Calculated properties

formula & case & method & remark & IP [eV] \\
\hline
BiScSb2Te6 & freestanding sheet, +1% in-plane biaxial strain & GGA-PBEsol & doubtful & 4.92 \\
CdCl2 & freestanding sheet & HSE06 & - & 9.00 \\